We ran DFT-r2SCAN on Ba₂SiSb₂As₂ (#43) and found that its bulk elastic modulus is 37 GPa.
When Na2BeSi5 (I-42d) is calculated with DFT-r2SCAN, the volume is 17.9 Å³ per atom.
When ZnMn2O3 (Imm2) is calculated with r2SCAN+U, the maximum local magnetic moment is 3.99 μ_B, the saturation magnetisation μ_0M_s is 0.00 T and the min(E_non-FM) − EFM is -125 meV per magnetic atom.
We ran Ziman's formula (on r2SCAN's electron-phonon coupling, with PBEsol's spin-orbit correction) on W5Si9P (I4mm) (spin-orbit: if heavy) and found that its temperature coefficient of the phonon-limited resistivity at room temperature (r2SCAN, with any spin-orbit correction) is 0.382 % per K.